Computed values

## BaLaYSnOS (P4/nmm)
r²SCAN+rVV10 results
E_f: -2.19 eV atom⁻¹

## PbMg7S8 (F-43m), (331)-oriented surface
r2SCAN results
remark: may be polar
surface energy σ: 0.57 J m-2

## Li12Ag12Cu10Se3I32 (P3)
r²SCAN+rVV10 results
E_f: -0.57 eV atom⁻¹

## Ag2ZrO3 (C2/m)
HSE06 results
V/N: 15.3 Å3/atom

## Ca2Ru2Al2B (I4/mmm)
PBEsol results
magnetization M: 0.00 Bohr magnetons per atom

## PrRu2B2 (Fddd), (111) surface
RPBE results
remark: on (111), nearest to B and Ru
dissociative adsorption barrier of gas-phase N2 (RPBE): 0.68 eV
activation barrier Ea for N2(ads) dissociation calculated with the RPBE functional: 1.54 eV
N2 dissociation TS energy (RPBE): 0.68 eV
dissociative chemisorption energy of N2 with fragments on neighbouring sites at the RPBE level: -0.39 eV

## RhIr3Si2 (P2_1/m), (210)-oriented surface
r2SCAN results
work function Φ: 5.08 eV

## Ba4Sb6O19 (Pn-3)
HSE06 results
calculated band gap Eg: 3.52 eV

## Ti5Te4 (I4/m)
r2SCAN results
magnetization M: 0.00 Bohr magnetons per atom

## CsSc3O5 (P2_1/m)
r2SCAN results
V/N: 15.7 Å3/atom

## Zr7Se12S2 (P-3)
a learned potential, on slabs that it relaxed and DFT didn't results
⟨γ⟩_Wulff (MLIP-relaxed slabs, not DFT-relaxed): 0.36 J m-2
fractional contribution of the dominant facet family to the Wulff surface area, using MLFF-relaxed rather than DFT-relaxed slabs: 64 %
flatness of the Wulff polyhedron based on surface slabs relaxed only with a machine-learned force field: 4.13
equilibrium crystal shape (ECS) elongation from MLFF-relaxed slabs without DFT relaxation: 1
Wulff shape sphericity (MLIP-relaxed slabs, no DFT relaxation): 0.68

## NiGa4 (I4/mmm), (105)-oriented surface, without spin polarization
r2SCAN results
surface energy σ: 0.93 J m-2

## Ca2C3 (I-43d)
r2SCAN results
E_f: -0.13 eV atom⁻¹

## Ni2SiAs (P21/m)
r2SCAN results
modulus of rigidity: 53 GPa
Young's modulus: 142 GPa

## Ho3Pt2 (R-3), (11-20)-oriented surface
r2SCAN results
work function Φ: 3.01 eV

## LuSc22MoSe24S24 (P1), (001)-oriented surface
r2SCAN results
surface energy σ: 0.51 J m-2

## RuSb2O6 (P4_2/mnm)
r2SCAN results
crystal density: 6.98 g/cc
energy relative to competing phases: 92 meV per atom
atomisation energy per atom: 4.47 eV atom⁻¹
density of states at the Fermi level: 0.32 per eV per atom

## PdTe5 (P2/m)
r²SCAN+rVV10 results
modulus of rigidity: 21 GPa
Young's modulus: 53 GPa

## Zr5B4As2N2 (P-3m1)
r2SCAN results
E_f: -1.14 eV atom⁻¹

## ZnAl2TiN4 (Pc)
r2SCAN results
V/N: 11.2 Å3/atom

## SrZn2BeO4 (P3_121)
a learned potential, on a structure that the potential relaxed and DFT didn't results
MLIP-relaxed volume (no DFT relaxation): 11.39 Å3/atom
E_f (MLIP energy and geometry, not DFT-relaxed): -2.387 eV atom⁻¹
MLP-predicted formation energy with respect to competing phases for a structure relaxed by the MLP only, without DFT: 71 meV per atom

## LaNiGa (Pnma), (101)-oriented surface, without spin polarization
r2SCAN results
work function Φ: 2.36 eV

## GeSb4Te4 (P-3m1)
r²SCAN+D4 results
average surface energy γ_avg of the Wulff particle: 0.29 J m-2
percentage of total facet area from the dominant form in the equilibrium morphology: 51 %
flatness of the Wulff polyhedron: 2.43
equilibrium crystal shape (ECS) elongation: 1
sphericity of the equilibrium crystal shape: 0.79
formation energy ΔEf for a 5 nm crystallite: 0.016 eV atom⁻¹

## ordered BaSn0.5Si0.5As2 (C2/c)
r2SCAN results
E_f: -0.80 eV atom⁻¹

## Ge5As4 (P2_1/m)
r2SCAN results
magnetization M: 0.00 Bohr magnetons per atom

## CsAu (Pm-3m)
r²SCAN+rVV10 results
crystal density: 7.45 g/cc
atomisation energy per atom: 2.61 eV atom⁻¹
lab value: density 7.065 g/cm³ (CsCl type)

## WMoO6 (Pmn21)
r²SCAN+rVV10 results
compression modulus: 69 GPa

## Li2Ag11Te2 (P-3)
r2SCAN results
crystal density: 7.89 g/cc
atomisation energy per atom: 2.76 eV atom⁻¹
density of states at the Fermi level: 0.27 per eV per atom

## BiAs3O6 (P2_12_12_1)
r²SCAN+rVV10 results
E_f: -1.30 eV atom⁻¹

## Mg2SnSe2I2 (R-3m)
r²SCAN+rVV10 results
calculated band gap Eg: 1.50 eV

## Ca4Bi2Se (Fd-3m)
HSE06 results
calculated band gap Eg: 0.72 eV

## Ag2Pd7F18 (P2_1/c)
r²SCAN+rVV10 results
V/N: 12.6 Å3/atom